We ran r2SCAN meta-GGA on monoclinic Na₂S₆U₂V (space group C2/m) and found that its net magnetic moment μ is 0.64 μB/atom.
When rhombohedral Al₂NiS₄ (space group R-3m) is calculated with r2SCAN+rVV10, the net magnetic moment μ is 0.00 μB/atom.
We ran r2SCAN meta-GGA on tetragonal Fe₅NbV₄ (space group P4/mmm) and found that its net magnetic moment μ is 0.48 μB/atom.
When monoclinic CuO₄P (space group P2₁/c) is calculated with r2SCAN meta-GGA, the net magnetic moment μ is 0.00 μB/atom.
When rhombohedral CeLi₄P₂ (space group R-3m) is calculated with r2SCAN meta-GGA, the net magnetic moment μ is 0.21 μB/atom.
We ran r2SCAN meta-GGA on cubic F₆Fr₂NaYb (space group Fm-3m) and found that its net magnetic moment μ is 0.10 μB/atom.
When monoclinic C₂FeNb₄S₄ (space group P2/m) is calculated with r2SCAN meta-GGA, the net magnetic moment μ is 0.00 μB/atom.
We ran r2SCAN meta-GGA on triclinic Ir₆MnNi₂ (space group P-1) and found that its net magnetic moment μ is 0.00 μB/atom.
We ran r2SCAN meta-GGA on monoclinic CFe₆NZn₂ (space group C2/m) and found that its net magnetic moment μ is 0.00 μB/atom.
When trigonal CrInO₆U (space group P-31c) is calculated with r2SCAN+U, the net magnetic moment μ is 0.33 μB/atom.
We ran r2SCAN meta-GGA on orthorhombic As₂Co₂Hf₇ (space group Imm2) and found that its net magnetic moment μ is 0.00 μB/atom.
We ran r2SCAN+U+rVV10 on rhombohedral Br₈Na₃NiTl₃ (space group R-3m) and found that its net magnetic moment μ is 0.00 μB/atom.
When orthorhombic Sn₂Y₃Zn₃ (space group Cmcm) is calculated with r2SCAN meta-GGA, the net magnetic moment μ is 0.18 μB/atom.
When rhombohedral AgF₆Ra (space group R-3m) is calculated with r2SCAN meta-GGA, the net magnetic moment μ is 0.12 μB/atom.
When tetragonal In₅Ti₂ (space group P4/mbm) is calculated with r2SCAN meta-GGA, the net magnetic moment μ is 0.00 μB/atom.
We ran r2SCAN meta-GGA on monoclinic MnNb₂Ti₃ (space group P2₁/m) and found that its net magnetic moment μ is 0.06 μB/atom.
When monoclinic I₈In₂U (space group C2/m) is calculated with r2SCAN+rVV10, the net magnetic moment μ is 0.00 μB/atom.
We ran r2SCAN+U on monoclinic FeNaO₃Yb (space group C2/m) and found that its net magnetic moment μ is 0.83 μB/atom.
We ran r2SCAN meta-GGA on tetragonal InNp₂Rh₂ (space group P4/mbm) and found that its net magnetic moment μ is 0.00 μB/atom.
When Sr3InO (space group Pm-3m) is calculated with r2SCAN+rVV10, the net magnetic moment μ is 0.00 μB/atom.
When V5CrSi2 (space group P-4m2) is calculated with r2SCAN meta-GGA, the net magnetic moment μ is 0.00 μB/atom.
When monoclinic Cl₈CsTl₂W (space group P2/m) is calculated with r2SCAN+U+rVV10, the net magnetic moment μ is 0.00 μB/atom.
When cubic AgGd₂Hg (space group Fm-3m) is calculated with r2SCAN meta-GGA, the net magnetic moment μ is 0.00 μB/atom.
When monoclinic Br₄Cl₂K₂W (space group C2/m) is calculated with r2SCAN+U+rVV10, the net magnetic moment μ is 0.00 μB/atom.
We ran r2SCAN+rVV10 on CdNpI6 (space group P-31m) and found that its net magnetic moment μ is 0.00 μB/atom.
When MoFe2B4 (space group Immm) is calculated with r2SCAN meta-GGA, the net magnetic moment μ is 0.00 μB/atom.
When tetragonal Bi₅SnY₈ (space group I-4) is calculated with r2SCAN+rVV10, the net magnetic moment μ is 0.36 μB/atom.
We ran r2SCAN meta-GGA on ZnRuTeO6 (space group P42nm) and found that its net magnetic moment μ is 0.00 μB/atom.
We ran r2SCAN meta-GGA on cubic Co₃MnS₄ (space group P-43m) and found that its net magnetic moment μ is 0.50 μB/atom.
When Rb3La2PuTe6 (space group C2/m) is calculated with r2SCAN+rVV10, the net magnetic moment μ is 0.42 μB/atom.
We ran r2SCAN meta-GGA on orthorhombic Ce₃NiPb₂Pt₂Sn (space group Amm2) and found that its net magnetic moment μ is 0.35 μB/atom.
When rhombohedral Ni₄P₂Sr (space group R-3m) is calculated with r2SCAN meta-GGA, the net magnetic moment μ is 0.00 μB/atom.